Calculated properties

Within r²SCAN, Ti3ON (#44) (spin-orbit: if heavy) is found to have a r2SCAN logarithmically averaged phonon energy ħω_log, with the spin-orbit coupling correction if any of 23.4 meV, a clean-limit London penetration depth (r2SCAN, with any spin-orbit correction) of 69 nm, a coherence length ξ of the defect-free superconductor from r2SCAN, with any correction for spin-orbit interaction of 41 nm, a superconducting gap variation across the Fermi surface (r2SCAN, SOC-corrected where applicable) of 54 % and a λ × mean-squared phonon energy from r2SCAN (SOC correction included, if any) of 749 meV².